{"formula": "ZrFe4Al8", "sg": "I4/mmm", "xc": "r²SCAN", "bulk modulus [GPa]": 128}
{"formula": "CaScAl3O7", "sg": "P2_1", "xc": "HSE", "calculated least direct gap [eV]": 6.05, "density [g/cm³]": 3.16, "energy above competing phases [meV/atom]": 85}